Simulation summary

ScVO₃ (0001) (R3̄), film 9.3 angstroms in thickness / r2SCAN meta-GGA / E_surf 1.45 J/m^2
RbAuS2 (Cmcm), (100) surface, 14.2 Å film / PET-OMAD-S (machine-learned potential) / E_surf 0.17 J/m^2
CaLa₂ThN₄ (100) (I4/mmm), film 12.8 angstroms in thickness / HSE06 hybrid DFT / E_surf 0.69 J/m^2
WTiO₄ (100) (P2₁2₁2), film 9.3 angstroms in thickness / SevenNet-l3i5 (machine-learned potential) / E_surf 1.22 J/m^2
Zr₂TiNbN₄ (112̄0) (P6̄m2), film 4.6 angstroms in thickness / r2SCAN meta-GGA / E_surf 2.54 J/m^2
Ru₂Al₃ (101) (I4/mmm), film 6.0 angstroms in thickness / r2SCAN meta-GGA / E_surf 2.69 J/m^2
Sr₂OTe (110) (Cmcm), film 4.1 angstroms in thickness / MACE-MPA-0 (machine-learned potential) / E_surf 0.49 J/m^2
SrAl2 (P6/mmm), (11-20) surface, 6.9 Å film / DFT (PBEsol) (remark: doubtful: the reference from which the result counts may be unsound) / E_surf 1.06 J/m^2
Mg₄La₂PtAg (110) (Amm2), film 7.8 angstroms in thickness / SCAN+rVV10 (remark: doubtful: it includes the strain energy of another functional's geometry) / E_surf 1.29 J/m^2
Rb₂PdF₃Br (110) (Amm2), film 7.2 angstroms in thickness / r2SCAN meta-GGA (remark: doubtful: the cells may differ in a second way, such as a distortion that only some of them made, so their differences needn't come from the stated change) / E_surf 0.25 J/m^2
ScNi₂Al₂ (100) (P4/nmm), film 7.6 angstroms in thickness / HSE12s (remark: doubtful: it includes the strain energy of another functional's geometry) / E_surf 1.69 J/m^2
La₆Te₃SeS₂ (010) (C2/m), film 12.9 angstroms in thickness / PET-MAD-S 1.6 (machine-learned potential) / E_surf 0.97 J/m^2